DFT results

According to r2SCAN, Cr2N5TiW2 (P-6m2, hexagonal) (P-6m2 configuration, 0% heteroatomic pairs) (remark: doubtful: it includes the strain energy of another functional's geometry) has an energy measured from that of the P3m1 ordering with an unlike-pair fraction of 10% of 38.85 meV/atom.